formula & method & remark & band offset CBM(LaScO3) − CBM(BaTiO3) [eV] \\
\hline
BaTiO3/LaScO3 on BaSn0.5Ge0.5O3(001) & a dielectric-dependent hybrid with spin–orbit coupling & this method failed a lab check: barrier for electrons & 2.77 \\